Calculated properties

Task: estimate the PET-OMat-S (machine-learned potential) result for FeMn3Pd4 (P4/mmm) (remark: not the ground state; without LO-TO splitting).
Answer: highest zone-center phonon 225 cm⁻¹

Q: What does r2SCAN give for Cd3Pb2S6Sn (P3m1) (same cell size and shape as Pb2Cd3SnSe6) (remark: doubtful: a control may not isolate what it is meant to, or may not be quite as described)?
A: The onset of strong absorption (10 per μm) is 1.906 eV, the reflectance at 589 nm is 36.46 %, the refractive index at 589 nm is 3.883, the extinction coefficient at 589 nm is 0.774, the refractive index at 193 nm is 1.322 and the extinction coefficient at 193 nm is 1.619.

Task: estimate the MACE-MPA-0 (machine-learned potential) result for Ba4ZnAg2Al (C2).
Answer: volume 36.8 Å³ per atom

Task: estimate the BEEF-vdW result for MgNi4Zr (F-43m).
Answer: theoretical band gap 0.00 eV

Task: estimate the r2SCAN result for Be3S5Se2Zn4 (R3m).
Answer: hole mass (harmonic mean over directions) 0.515 m_e

Q: What does HSE06 give for As3Ga5InP3 (Pmm2)?
A: The theoretical band gap is 1.72 eV.

Q: What does PBEsol give for YbMn2Sn2 (I4/mmm) (on the lattice of YbMn2Ge2) (remark: 4f moments left out)?
A: The magnetic moment is 0.75 μB per atom.

Task: estimate the BEEF-vdW result for Cs2PdO2 (Immm).
Answer: shear modulus (Hill average) 18.84 GPa, Young's modulus (Hill average) 49.48 GPa, Poisson's ratio (Hill average) 0.313, longitudinal speed of sound in a polycrystal 3.340 km/s and transverse speed of sound in a polycrystal 1.743 km/s

Q: What does PBEsol give for ordered ScAs0.5Sb0.5 (P63/mmc)?
A: The volume is 22.3 Å³ per atom.

Task: estimate the rSCAN result for LuGaB2O6 (R-3).
Answer: hole mass (harmonic mean over directions) 1.836 m_e

Task: estimate the HSE06+D3(BJ) result for C8H10N2 (P21/c) (pressure: 2 GPa).
Answer: theoretical band gap 7.46 eV

Q: What does PET-OMat-S (machine-learned potential) give for Ge2Hf3SiTi3 (P-62m)?
A: The elastic constant C44 is 95.75 GPa, the Poisson's ratio (Hill average) is 0.265, the longitudinal speed of sound in a polycrystal is 5.161 km/s, the transverse speed of sound in a polycrystal is 2.920 km/s and the elastic Debye temperature is 371.2 K.

Q: What does LAK give for Br5ClCrCs2 (I4mm)?
A: The density of states within about 0.2 eV of the Fermi level is 0.812 states/eV per atom, the spin polarisation near the Fermi level is 69.54 % and the largest spin moment on one atom is 2.900 μB.

Task: estimate the HSE06 result for Ba2O5Pd3 (Cmmm) (remark: doubtful).
Answer: theoretical band gap 0.91 eV

Task: estimate the r2SCAN result for Al4NiRhRu2 (P4mm).
Answer: elastic constant C44 120.8 GPa, Poisson's ratio (Hill average) 0.260, longitudinal speed of sound in a polycrystal 6.899 km/s, transverse speed of sound in a polycrystal 3.929 km/s and elastic Debye temperature 554.3 K

Task: estimate the PBEsol result for AgF4Ni (P21/c) (parallel spin configuration).
Answer: magnetic moment 0.19 μB per atom